{"formula": "BN", "sg": "F-43m", "case": "Be on B's site next to a vacancy of B, in its lowest form at each charge", "xc": "DFT-r2SCAN", "remark": "the spin is unsure; not checked against measurements", "lowest principal value of the elastic dipole (positive if it expands the crystal) (charge 0) [eV]": 5.1, "middle principal value of the elastic dipole (positive if it expands the crystal) (charge 0) [eV]": 13.4, "highest principal value of the elastic dipole (positive if it expands the crystal) (charge 0) [eV]": 13.7}
{"formula": "wurtzite GaN", "case": "complex formed by gallium-site boron and gallium-site zinc, charge-state-specific ground-state geometry", "xc": "DFT-r2SCAN", "remark": "not checked against measurements", "lowest principal value of the elastic dipole (positive if it expands the crystal) (charge 0) [eV]": -11.8, "middle principal value of the elastic dipole (positive if it expands the crystal) (charge 0) [eV]": -7.5, "highest principal value of the elastic dipole (positive if it expands the crystal) (charge 0) [eV]": -0.4}